| Crystal | Symmetry | Case | Theory | Surface energy per unit area [J m-2] |
|---|---|---|---|---|
| TaW2B3 | Cmcm | (111) surface | DFT (r2SCAN) | 2.68 |